First-principles data

hexagonal Hf2TeSe (P-6m2) by r2SCAN+rVV10 -> atomic volume 21.1 Å³/atom
cubic Ba7SrBi4Al4O24 (P-43m) by r2SCAN meta-GGA -> bulk modulus K 147 GPa
tetragonal tungsten bronze K3Li2Nb5O15 (P4bm) by r2SCAN meta-GGA -> D_calc 4.27 g/cm³, decomposition energy ΔE_d (compound minus competing phases) 18 meV atom⁻¹, cohesive energy E_c 5.99 eV per atom [experiment: density = 4.3 g/cm³ (tungsten bronze, single crystal)]
hexagonal MgMnMo3O8 (P6_3mc) by HSE06 hybrid DFT -> E_f -2.11 eV per atom